Simulation summary

compound; symmetry; functional; result
orthorhombic BaCaIrAgN; Imma, #74; LAK; mean density of states in a window of roughly ±0.4 eV centred on EF 0.368 states/eV per atom
tetragonal BaSr2Ca2Mg; I-4m2, #119; HSE03; "mean density of states in a window of roughly ±0.4 eV centred on EF 1.050 states/eV per atom; mixing energy relative to BaCa4Mg and BaSr4Mg in the P4/mmm structure 6.91 meV per atom"
tetragonal TiCo2Al2; I4/mmm, #139; PBEsol; "mean density of states in a window of roughly ±0.4 eV centred on EF 0.933 states/eV per atom; spin polarisation near the Fermi level -28.15 %; largest single-site spin moment (m_max) 1.310 μ_B"
Mg3La3Sc3CdIn2; Imm2; HSE06; "mean density of states in a window of roughly ±0.4 eV centred on EF 0.625 states/eV per atom; mixing energy relative to MgLaScIn and MgLaScCd in the F-43m structure -4.102 meV per atom"